Formula & Case & Functional & Remark & Result \\
\hline
rutile-type TiO₂ with 1 substitutional Zn on the Ti sublattice and 1 vacancy on the O sublattice per 8-formula-unit cell & lowest-energy config. found, stress = 0, SG Cm & r²SCAN+rVV10 & not checked against measurements & ECN of Ti 5.4; greatest distance of any Ti atom from its ideal site 0.39 Å; greatest distance of any O atom from its ideal site 0.17 Å \\
perovskite-phase SrTiO₃ & pseudomorphic (110) layer, equibiaxial strain +0.5%, crystal symmetry P1 & r²SCAN+rVV10 & not checked against measurements; its symmetry isn't settled & ECN of Ti 5.9; greatest distance of any Ti atom from its ideal site 0.08 Å; greatest distance of any O atom from its ideal site 0.12 Å \\
Ruddlesden-Popper phase Sr₅Ti₄O₁₃ & (001) film at -1% biaxial strain, space group Ccce & r²SCAN+rVV10 & not checked against measurements & ECN of Ti 6; greatest distance of any Ti atom from its ideal site 0.05 Å; greatest distance of any O atom from its ideal site 0.19 Å \\
perovskite-phase SrTiO₃ with Sc occupying 1 of the Ti sites and F occupying 1 of the O sites in 8 formula units & lowest-energy config. found, stress = 0, SG Cm & r²SCAN+rVV10 & not checked against measurements & ECN of Ti 5.8; greatest distance of any Ti atom from its ideal site 0.16 Å; average length of the bonds to scandium 2.040 Å; shortest nearest-neighbour bond length at Sc sites 2.011 Å; ECN of Sc 6; greatest distance of any Sc atom from its ideal site 0.05 Å \\
polar orthorhombic Hf₀.₅Zr₀.₅O₂ (space group 29) with a cation-site Ti fraction of 6.25% & (001) thin film under -3% biaxial strain, one quasirandom Hf₁₅Zr₁₅Ti₂O₆₄ supercell & r²SCAN+rVV10 & - & effective coordination number (ECN) of Ti 6.3; average bond distance of Ti to its bonded neighbors 2.013 Å; effective coordination number (ECN) of Hf 6.8; average bond distance of Hf to its bonded neighbors 2.107 Å; effective coordination number (ECN) of Zr 6.7; average bond distance of Zr to its bonded neighbors 2.118 Å \\
Ruddlesden-Popper Ca2TiO4 & (001) film at -2% biaxial strain, space group Pbca & r²SCAN+rVV10 & not checked against measurements & ECN of Ti 5.9; greatest distance of any Ti atom from its ideal site 0.00 Å; greatest distance of any O atom from its ideal site 0.42 Å \\
Sc/Nb-substituted SrTiO₃ in the perovskite structure (1 Ti-site Sc and 1 Ti-site Nb per 4 f.u.) & relaxed to zero stress, lowest-energy configuration sampled, SG P1 & r²SCAN+rVV10 & not checked against measurements & ECN of Ti 5.8; greatest distance of any Ti atom from its ideal site 0.09 Å; average length of the bonds to scandium 2.076 Å; shortest nearest-neighbour bond length at Sc sites 2.070 Å; ECN of Sc 6; greatest distance of any Sc atom from its ideal site 0.02 Å \\
Al/F co-substituted rutile TiO₂ (1 Ti-site Al and 1 O-site F per 8 f.u.) & IrO₂-clamped (110) epitaxial film, most stable arrangement identified, space group Cm & r²SCAN+rVV10 & not checked against measurements & ECN of Ti 5.1; greatest distance of any Ti atom from its ideal site 0.28 Å; greatest distance of any O atom from its ideal site 0.06 Å; greatest distance of any F atom from its ideal site 0.15 Å \\
Ruddlesden-Popper phase Ba₃Ti₂O₇ & (001) film at 0% biaxial strain, space group Fmm2 & r²SCAN+rVV10 & not checked against measurements & ECN of Ti 5.6; greatest distance of any Ti atom from its ideal site 0.13 Å; greatest distance of any O atom from its ideal site 0.10 Å \\
nonpolar orthorhombic Pbcn polymorph of Hf₀.₅Zr₀.₅O₂ at an Ti cation fraction of 9.38% & fully relaxed Zr₁₅Hf₁₄Ti₃O₆₄ supercell, one special quasi-random structure & r²SCAN+rVV10 & - & effective coordination number (ECN) of Ti 5.7; average bond distance of Ti to its bonded neighbors 1.965 Å; effective coordination number (ECN) of Hf 5.8; average bond distance of Hf to its bonded neighbors 2.078 Å; effective coordination number (ECN) of Zr 5.8; average bond distance of Zr to its bonded neighbors 2.095 Å \\
antipolar Pbca-HfO₂ with 6.25% of the host cations replaced by titanium & fully relaxed Hf₃₀Ti₂O₆₄ supercell, one special quasi-random structure & r²SCAN+rVV10 & - & effective coordination number (ECN) of Ti 6.4; average bond distance of Ti to its bonded neighbors 2.044 Å; effective coordination number (ECN) of Hf 6.9; average bond distance of Hf to its bonded neighbors 2.131 Å; effective coordination number (ECN) of O 3.4; average bond distance of O to its bonded neighbors 2.123 Å \\
HfO₂ in the tetragonal P42/nmc phase with 6.25% titanium substitution on the cation sublattice & Hf₃₀Ti₂O₆₄ SQS supercell, one configuration, matched to the polar phase's (111) plane at +1% biaxial strain, own lowest-energy orientation & r²SCAN+rVV10 & the tetragonal cell is distorted, and is tetragonal only on average & effective coordination number (ECN) of Ti 4.9; average bond distance of Ti to its bonded neighbors 1.926 Å; effective coordination number (ECN) of Hf 6.4; average bond distance of Hf to its bonded neighbors 2.121 Å; effective coordination number (ECN) of O 3.2; average bond distance of O to its bonded neighbors 2.107 Å \\
rutile TiO₂ supercell (8 formula units) with 2 La and 1 Mo substituting for Ti atoms & relaxed to zero stress, lowest-energy configuration sampled, SG P1 & r²SCAN+rVV10 & not checked against measurements; the rutile cell is partly reconstructed & ECN of Ti 4.5; greatest distance of any Ti atom from its ideal site 0.77 Å; average length of the bonds to molybdenum 1.880 Å; shortest nearest-neighbour bond length at Mo sites 1.750 Å; ECN of Mo 5.2; greatest distance of any Mo atom from its ideal site 0.23 Å \\
SrTiO₃ (perovskite, 4 f.u.) with Y-for-Ti substitution (×2) and O vacancy (×1) & Pm-symmetry configuration, lowest in energy of those found, stress σ = 0 & r²SCAN+rVV10 & not checked against measurements & ECN of Ti 5; greatest distance of any Ti atom from its ideal site 0.29 Å; average length of the bonds to yttrium 2.240 Å; shortest nearest-neighbour bond length at Y sites 2.173 Å; ECN of Y 5.9; greatest distance of any Y atom from its ideal site 0.06 Å \\
ZrO₂ in the tetragonal P42/nmc phase with 12.5% titanium substitution on the cation sublattice & fully relaxed Zr₂₈Ti₄O₆₄ supercell, one special quasi-random structure & r²SCAN+rVV10 & - & effective coordination number (ECN) of Ti 4.7; average bond distance of Ti to its bonded neighbors 1.914 Å; effective coordination number (ECN) of Zr 6.4; average bond distance of Zr to its bonded neighbors 2.138 Å; effective coordination number (ECN) of O 3.0; average bond distance of O to its bonded neighbors 2.102 Å \\
rutile-type TiO₂ with 2 substitutional Al on the Ti sublattice and 1 vacancy on the O sublattice per 8-formula-unit cell & most stable candidate in the search, +2% biaxially strained (001) layer with monoclinic Cm symmetry & r²SCAN+rVV10 & not checked against measurements & ECN of Ti 5.3; greatest distance of any Ti atom from its ideal site 0.46 Å; greatest distance of any O atom from its ideal site 0.28 Å \\